Simulation summary

According to DFT-PBEsol, Ga3S4 in C2/m, #12 has a formation energy of -0.55 eV per atom.

According to DFT (r2SCAN), Ge4Ir3 in R-3m, #166 has a formation energy of -0.25 eV per atom.

According to DFT (LDA), GeHf2Si2Ta in Cmmm, #65 (remark: doubtful: it includes the strain energy of another functional's geometry) has a formation energy of -0.43 eV per atom.

According to revTPSS, C3Ta2TiV in R3m, #160 (remark: doubtful: it includes the strain energy of another functional's geometry) has a formation energy of -0.69 eV per atom.